First-principles data

Crystal  Symmetry  Functional  Result  experiment
Rb3Au3As2  R-3m  r²SCAN  density ρ 6.81 g/cm3; cohesive energy (E_coh) 2.86 eV/atom  -
Rb2MgGeCl6  Amm2  r2SCAN+rVV10  density ρ 2.99 g/cm3; cohesive energy (E_coh) 3.44 eV/atom  -
ThRuBN  P4/nmm  r²SCAN  density ρ 10.82 g/cm3; formation energy with respect to competing phases 49 meV per atom; cohesive energy (E_coh) 6.87 eV/atom; density of states at the Fermi level 0.43 per eV per atom  -
ordered Cs0.5Rb0.5F  Pmmn  r²SCAN  density ρ 4.37 g/cm3; formation energy with respect to competing phases 18 meV per atom; cohesive energy (E_coh) 3.64 eV/atom  -
Ac3AlO6  Cmc21  r²SCAN  density ρ 7.81 g/cm3; formation energy with respect to competing phases 25 meV per atom; cohesive energy (E_coh) 6.69 eV/atom  -
Li2RhIr  P-6m2  r²SCAN  density ρ 9.73 g/cm3; formation energy with respect to competing phases 38 meV per atom; cohesive energy (E_coh) 4.14 eV/atom; density of states at the Fermi level 0.55 per eV per atom  -
CrVO4-type InPO4  Cmcm  optB86b-vdW  density ρ 4.75 g/cm3  density = 4.828 g/cm³ (orthorhombic)
AgRhS2  R3m  r²SCAN  density ρ 6.29 g/cm3; formation energy with respect to competing phases 38 meV per atom  -
TcAs  P213  r²SCAN  density ρ 9.36 g/cm3; formation energy with respect to competing phases 57 meV per atom; cohesive energy (E_coh) 4.78 eV/atom  -
AgAlCl4  Pmn21  r2SCAN+rVV10  density ρ 3.08 g/cm3; cohesive energy (E_coh) 3.48 eV/atom  -
Na2PbCl6  P312  r2SCAN+rVV10  density ρ 3.27 g/cm3; cohesive energy (E_coh) 2.92 eV/atom  -
P-AuBr  -  vdW-DF-cx  density ρ 8.49 g/cm3; formation energy with respect to competing phases 41 meV per atom  AuBr (phase not stated): density = 7.9 g/cm³
CsRh2Se2  I4/mmm  r2SCAN+rVV10  density ρ 6.97 g/cm3; formation energy with respect to competing phases 90 meV per atom; cohesive energy (E_coh) 4.15 eV/atom; density of states at the Fermi level 0.80 per eV per atom  -
CsRh2Si2  I4/mmm  r²SCAN  density ρ 5.38 g/cm3; cohesive energy (E_coh) 4.75 eV/atom; density of states at the Fermi level 0.393 per eV per atom  -
CaPbO3  Ima2  r²SCAN  density ρ 7.03 g/cm3; cohesive energy (E_coh) 4.59 eV/atom  -
BiTeCl  P63mc  vdW-DF3-opt2  density ρ 6.29 g/cm3; formation energy with respect to competing phases -36 meV per atom  -
CaCuN  P42/mmc  r²SCAN  density ρ 4.27 g/cm3; formation energy with respect to competing phases -68 meV per atom  -
Bi2AlReO8  Pm  r²SCAN  density ρ 6.98 g/cm3; cohesive energy (E_coh) 5.08 eV/atom  -
SbSeCl  C2/m  r2SCAN+D4  density ρ 4.66 g/cm3  -
B2O3-II  -  r²SCAN  density ρ 3.10 g/cm3; formation energy with respect to competing phases 11 meV per atom; cohesive energy (E_coh) 6.71 eV/atom  density = 3.11 g/cm³ (B2O3-II); B2O3 (phase not stated): cohesive energy = 3145.7 kJ/mol (298 K, enthalpy of atomisation at 298.15 K)
CsNbO2F2  P31m  r2SCAN+rVV10  density ρ 4.63 g/cm3; formation energy with respect to competing phases -24 meV per atom; cohesive energy (E_coh) 5.68 eV/atom  -
TcRhSi2  P21  GGA-PBE  density ρ 7.88 g/cm3; formation energy with respect to competing phases 25 meV per atom; cohesive energy (E_coh) 6.08 eV/atom; density of states at the Fermi level 0.25 per eV per atom  -
rock-salt SrTe  Fm-3m  r²SCAN  density ρ 4.74 g/cm3; formation energy with respect to competing phases -338 meV per atom; cohesive energy (E_coh) 4.07 eV/atom  density = 4.83 g/cm³ (rock-salt), cohesive energy = 165 kcal/mol
RbLiS  P4/nmm  r2SCAN+rVV10  density ρ 2.99 g/cm3; formation energy with respect to competing phases -43 meV per atom; cohesive energy (E_coh) 3.25 eV/atom  -
Rh2B  Pnma  r²SCAN  density ρ 10.45 g/cm3; formation energy with respect to competing phases 83 meV per atom; cohesive energy (E_coh) 5.92 eV/atom; density of states at the Fermi level 0.77 per eV per atom  -
BaS  P63/mmc  r²SCAN  density ρ 4.26 g/cm3; formation energy with respect to competing phases 24 meV per atom; cohesive energy (E_coh) 4.90 eV/atom  BaS (cubic, Fm-3m): density = 4.25 g/cm³ (298 K); BaS (rock salt, Fm-3m): cohesive energy = 214.6 kcal/mol
SbO2(OH)  Fdd2  r²SCAN  density ρ 4.05 g/cm3; formation energy with respect to competing phases 25 meV per atom; cohesive energy (E_coh) 3.96 eV/atom  -
BaGe3Se6  P1  r2SCAN+rVV10  density ρ 4.93 g/cm3; formation energy with respect to competing phases 35 meV per atom; cohesive energy (E_coh) 3.78 eV/atom  -
ErZn2Ga2  I4/mmm  r²SCAN  density ρ 8.25 g/cm3; formation energy with respect to competing phases -35 meV per atom; density of states at the Fermi level 0.19 per eV per atom  -
K2NiF4-type Ba2ZrS4  -  r2SCAN+rVV10  density ρ 4.23 g/cm3; formation energy with respect to competing phases -2 meV per atom; cohesive energy (E_coh) 5.50 eV/atom  -
ordered Ag2I0.5Cl2.5  C2/m  r2SCAN+D4  density ρ 5.23 g/cm3  -
CsTeSe  Cm  r2SCAN+rVV10  density ρ 4.60 g/cm3; formation energy with respect to competing phases 107 meV per atom; cohesive energy (E_coh) 2.76 eV/atom  -